Computed values

compound	case	functional	remark	result
surface reaction cyclo[CH(O)CHCHCH2CHCH](ads) → cyclo[CH(O)CHCHCHCHCH](ads) + H(ads) on Rh(100)	-	harmonic transition-state theory on r²SCAN+rVV10//rev-vdW-DF2	the same calculation in rev-vdW-DF2 missed its lab check on barriers	log10 of the forward rate constant in s⁻¹ (200 °C) 9.5; log10 of the forward rate constant in s⁻¹ (300 °C) 10.2; log10 of the forward rate constant in s⁻¹ (400 °C) 10.7; log10 of the backward rate constant in s⁻¹ (300 °C, per site at unit coverages) 3.5
CH3CNCH3* → CH3CNCH2* + H*, Al/Cu-terminated θ-CuAl2(101)	-	harmonic transition-state theory on r²SCAN+rVV10//rev-vdW-DF2	the same calculation in rev-vdW-DF2 missed its lab check on barriers	log10 of the forward rate constant in s⁻¹ (200 °C) 1.8; log10 of the forward rate constant in s⁻¹ (300 °C) 3.6; log10 of the forward rate constant in s⁻¹ (400 °C) 4.9; log10 of the backward rate constant in s⁻¹ (300 °C, per site at unit coverages) 5.5
reaction Ir(EtCp)(CO)2* → Ir(EtCp)(CO)* + CO* on Ir(111) precovered with 5.6 NH per nm²	supercell area of 1.61 nm²	harmonic transition-state theory on rev-vdW-DF2	this method missed its lab check on clean surfaces' barriers; the layer rearranges into a higher form than its reference, and a lower one may exist; an adsorbate's ring lies on the surface, and has nearly left its metal; the layer has a lower arrangement that the search missed; the barrier may be too high, as the path starts above the reactants' lowest state; the search may have missed a lower arrangement of the layer; may be too fast, as any rise to the separated fragments isn't counted	log10 of the forward rate constant in s⁻¹ (200 °C) 2.4; log10 of the forward rate constant in s⁻¹ (300 °C) 4.4; log10 of the forward rate constant in s⁻¹ (400 °C) 5.7
Mo(N(CH3)2)4(ads) → Mo(CH3NCH2)(N(CH3)2)3(ads) + H(ads) on the Mo(110) surface precovered with 9.1 CO per nm²	supercell area of 1.75 nm²	harmonic transition-state theory on optB88-vdW//rev-vdW-DF2	the same calculation in rev-vdW-DF2 missed its lab check on clean surfaces' barriers; may be too fast, as any rise to the separated fragments isn't counted	log10 of the forward rate constant in s⁻¹ (200 °C) 10.2; log10 of the forward rate constant in s⁻¹ (300 °C) 10.7; log10 of the forward rate constant in s⁻¹ (400 °C) 11.1
dissociation of adsorbed Si3H8 into adsorbed SiH3SiHSiH3 and adsorbed H on the Si-terminated (011) surface of MnP-type RhSi (b < a < c setting) precovered with 10.1 F per nm²	supercell area of 1.58 nm²	harmonic transition-state theory on rev-vdW-DF2	this method missed its lab check on clean surfaces' barriers; the surface itself rearranges; the layer rearranges into a lower form than its reference; the layer has a lower arrangement that the search missed; counts from the reactant's rearranged layer; the top may be too high, as its layer is in a higher form than the reactant's; may include a further rebuilding of the surface; DFT didn't follow the whole path	log10 of the forward rate constant in s⁻¹ (200 °C) 11.2; log10 of the forward rate constant in s⁻¹ (300 °C) 11.5; log10 of the forward rate constant in s⁻¹ (400 °C) 11.7
splitting of Al(C2H5)3* into Al(C2H5)2* and C2H5* on the aluminum-terminated (110) face of Al3Ta already carrying 5.7 adsorbed bromine atoms per square nanometer	supercell area of 1.4 nm²	harmonic transition-state theory on optB88-vdW//rev-vdW-DF2	the same calculation in rev-vdW-DF2 missed its lab check on clean surfaces' barriers; an adsorbed state may be short-lived; the barrier may be far too high, as the path may not begin at the reactant's lowest pose; the layer rearranges into a higher form than its reference, and a lower one may exist; only an estimate, as no saddle converged; may be too fast, as any rise to the separated fragments isn't counted	log10 of the forward rate constant in s⁻¹ (200 °C) 9.2; log10 of the forward rate constant in s⁻¹ (300 °C) 10.0; log10 of the forward rate constant in s⁻¹ (400 °C) 10.5
I atom transfer from adsorbed AlHI2 to the Al-terminated Ni2Al3(10-11) surface, leaving AlHI*	-	harmonic transition-state theory on RPBE//rev-vdW-DF2	-	log10 of the forward rate constant in s⁻¹ (200 °C) 10.5; log10 of the forward rate constant in s⁻¹ (300 °C) 10.8; log10 of the forward rate constant in s⁻¹ (400 °C) 11.0; log10 of the backward rate constant in s⁻¹ (300 °C, per site at unit coverages) 7.1; log10 of the reaction probability per collision from the gas (300 °C) 0.0
the reaction CH3Cl* → CH3* + Cl* on Si-terminated Mo5Si3(110)	-	harmonic transition-state theory on rev-vdW-DF2	this method missed its lab check on barriers	log10 of the forward rate constant in s⁻¹ (200 °C) 10.5; log10 of the forward rate constant in s⁻¹ (300 °C) 11.1; log10 of the forward rate constant in s⁻¹ (400 °C) 11.5; log10 of the backward rate constant in s⁻¹ (300 °C, per site at unit coverages) -5.3; log10 of the reaction probability per collision from the gas (300 °C) -1.2
bond-breaking step that turns adsorbed Hf(NH3)Br3 into adsorbed Hf(NH3)Br2 plus bromine adatom on Hf/N-terminated HfN(100)	-	harmonic transition-state theory on RPBE//rev-vdW-DF2	-	log10 of the forward rate constant in s⁻¹ (200 °C) 9.5; log10 of the forward rate constant in s⁻¹ (300 °C) 10.1; log10 of the forward rate constant in s⁻¹ (400 °C) 10.4; log10 of the backward rate constant in s⁻¹ (300 °C, per site at unit coverages) 7.8
reaction HCOOH* → HCO* + OH* on Ru(0001) precovered with 3.1 Me-amd per nm²	1.59 nm² cell, Me-amd: N,N'-dimethylacetamidinate	harmonic transition-state theory on r²SCAN+rVV10//rev-vdW-DF2	the same calculation in rev-vdW-DF2 missed its lab check on clean surfaces' barriers	log10 of the forward rate constant in s⁻¹ (200 °C) 8.7; log10 of the forward rate constant in s⁻¹ (300 °C) 9.1; log10 of the forward rate constant in s⁻¹ (400 °C) 9.5
Ti(CH3)Cl3* → TiCl3* + CH3* on silicon-terminated C54-TiSi2(111) with 17.6 preadsorbed H/nm²	supercell area of 1.36 nm²	harmonic transition-state theory on rev-vdW-DF2	this method missed its lab check on clean surfaces' barriers; the surface itself rearranges; the layer rearranges into a higher form than its reference, and a lower one may exist; it may split as it lands; the layer has a lower arrangement that the search missed; the barrier may be far too high, as the path may not begin at the reactant's lowest pose; the search may have missed a lower arrangement of the layer; may include a further rebuilding of the surface; only an estimate, as no saddle converged; may be too fast, as any rise to the separated fragments isn't counted	log10 of the forward rate constant in s⁻¹ (200 °C) 5.0; log10 of the forward rate constant in s⁻¹ (300 °C) 6.4; log10 of the forward rate constant in s⁻¹ (400 °C) 7.4
reaction IrCl3* → IrCl2* + Cl* on Si-terminated IrSi(011) (axes b < a < c) precovered with 7.6 Si per nm²	supercell area of 1.57 nm²	harmonic transition-state theory on rev-vdW-DF2	this method missed its lab check on clean surfaces' barriers; an adsorbed state may be short-lived; it may split as it lands; no saddle, as the path falls straight to the products; may be too fast, as any rise to the separated fragments isn't counted	log10 of the forward rate constant in s⁻¹ (200 °C) 12.4; log10 of the forward rate constant in s⁻¹ (300 °C) 12.5; log10 of the forward rate constant in s⁻¹ (400 °C) 12.6
step NH3* + F* → NH2* + HF* on NiAl(100) with Al termination	-	harmonic transition-state theory on rev-vdW-DF2	this method missed its lab check on barriers; a lower minimum lies just before the saddle; a reactant or product has no intact minimum	log10 of the forward rate constant in s⁻¹ (200 °C, per site at unit coverages) -6.3; log10 of the forward rate constant in s⁻¹ (300 °C, per site at unit coverages) -3.2; log10 of the forward rate constant in s⁻¹ (400 °C, per site at unit coverages) -0.9
splitting of surface-bound WCl6 into adsorbed WCl5 and one chlorine adatom on the silicon-terminated (112) face of tetragonal WSi2 precovered with 7.2 hydrogen atoms per square nanometer	supercell area of 1.24 nm²	harmonic transition-state theory on r²SCAN+rVV10//rev-vdW-DF2	the same calculation in rev-vdW-DF2 missed its lab check on clean surfaces' barriers; the layer rearranges into a higher form than its reference, and a lower one may exist; a ligand has nearly left the adsorbed molecule; no saddle, and the path may rise further; may be too fast, as any rise to the separated fragments isn't counted	log10 of the forward rate constant in s⁻¹ (200 °C) 10.5; log10 of the forward rate constant in s⁻¹ (300 °C) 10.8; log10 of the forward rate constant in s⁻¹ (400 °C) 11.1
reaction Sc(MeCp)3* + H* → Sc(MeCp)2* + MeCpH* on Sc/Si-terminated ScSi(010) (axes c < a < b)	MeCpH: 1-methylcyclopentadiene	harmonic transition-state theory on optB88-vdW//rev-vdW-DF2	the same calculation in rev-vdW-DF2 missed its lab check on barriers; an adsorbed state has a lower form, perhaps behind a barrier; the saddle is only one stage's, and another may be higher; DFT didn't follow the whole path	log10 of the forward rate constant in s⁻¹ (200 °C, per site at unit coverages) 0.6; log10 of the forward rate constant in s⁻¹ (300 °C, per site at unit coverages) 2.8; log10 of the forward rate constant in s⁻¹ (400 °C, per site at unit coverages) 4.3
the reaction Ni(cyclo[CCHCHCHCH])(NO)* → Ni(NO)* + cyclo[CCHCHCHCH]* on Ni-terminated δ-Ni2Si(100) (axes b < a < c)	-	harmonic transition-state theory on RPBE//rev-vdW-DF2	an adsorbate's ring lies on the surface, and has nearly left its metal	log10 of the forward rate constant in s⁻¹ (200 °C) 7.0; log10 of the forward rate constant in s⁻¹ (300 °C) 8.0; log10 of the forward rate constant in s⁻¹ (400 °C) 8.8